formula  case  theory  remark  result
amorphous InGaZnO4 of low density (5.53 g/cm³)  Zn atom (bonded to 5 O; 2.93 Å from the defect) at interstitial H (charge +1; as a hydroxyl; nearest metals Zn at 2.4 Å, Ga at 2.7 Å, Zn at 2.8 Å, Ga at 2.8 Å and Zn at 2.9 Å)  LAK on r2SCAN geometries  such values missed their lab check; a learned potential made the glass  zinc-67 quadrupolar coupling C_Q -20.4 MHz
N at the (114)[1-10] Σ9 STGB of fcc Ir  solute coverage 0.8 atoms/nm²  DFT (r2SCAN)  this method missed its lab check; a lower structure may exist  most negative segregation energy among the sites, from the most stable site in bulk Ir (negative = attractive) -1.55 eV
α-cristobalite SiO2(101) surface with 4.9 single silanol groups per nm²  N atom (in a molecule with no bond to the surface; bonded to 2 H and C; accepting an H bond from O, donating an H bond to O) of intact adsorbed ethylenediamine, coverage = 0.61/nm2  PBEsol ΔSCF on r2SCAN+rVV10 geometries  its lab check passed, but had no case like this  N 1s core ionization energy (relative to the vacuum level of the surface with no adsorbate, calibrated using one experimental peak) 405.13 eV
H3PO4-assisted aqueous-phase reaction Ge(GeH3)2(OH)-GeH3 + H2O (Ge–Ge cleavage, Ge cluster model)  reactants plus 3 explicit H2O, etchant conc. 1 M, direct non-adduct route  r2SCAN-D4/SMD//B3LYP-D4  this method missed its lab check; in ωB97M-V/SMD it lies below a neighboring minimum, so is no barrier from that side  G(TS2, 3 H transfers) − G(separated reactants) at 25 °C 124.6 kJ/mol
amorphous Si36F8O68 representing fluorosilicate glass (SiOF) with 7 at.% F  reaction Si-O + HBr → Si-Br + H-O of one molecule with one Si-O bond, single bond of length 1.62 Å chosen for a low saddle-point energy, nearest neighbours 1 F and 3 O for the attacked Si and 2 Si for the leaving O, angle at the latter 133°  transition-state theory on r2SCAN+rVV10  not checked against measurements; the glass is a bond-switching model; rough, as the saddle's unstable mode wasn't resolved; no tunnelling or back reaction  log10 of the pre-exponential factor in s⁻¹ at 900 °C, including the zero-point contribution 10.4
O3 on the unhydroxylated, clean rutile GeO2(110) slab  associative (non-dissociative) adsorption at 0.93 nm⁻²  r2SCAN+rVV10  -  net QTAIM charge of the adsorbate -0.08 e; vacuum-level change caused by the adsorbate -0.45 eV
Ta2O5 (amorphous)  reaction Ta-O + H2S → Ta-SH + H-O of one molecule with one Ta-O bond, for one 1.94 Å Ta–O bond selected for low product energy, attacked Ta coordinated by 6 O, leaving O by 2 Ta, Ta–O–Ta angle 133°  r2SCAN+rVV10  barely checked against measurements; a learned potential made the glass; other bonds change too; probably about 0.2 eV too low, to judge by coupled cluster on molecules; the search is unsure in glasses with a metal; includes the molecule's move from another atom, where it may react more easily; the attacked bond doesn't fully break; a higher saddle may lie on the way  E_act with respect to the molecule's most favorable state next to the bond 3.58 eV
the reaction Al(CH3CH(CH2)CH3)3* → Al(CH3CH(CH2)CH3)2* + CH3CH(CH2)CH3* on Al/Ni-terminated NiAl(110) precovered with 1.8 CH2CHCH2 per nm²  1.64 nm² cell  r2SCAN+rVV10//rev-vdW-DF2  the same calculation in rev-vdW-DF2 missed its lab check on clean surfaces' barriers; the barrier may be too high, as the path starts above the reactants' lowest state; the saddle has no imaginary mode on a rigid slab; the layer rearranges into a higher form than its reference, and a lower one may exist; any barrier to entering the layer is left out  E_a,app (from the gas-phase reactant) -0.98 eV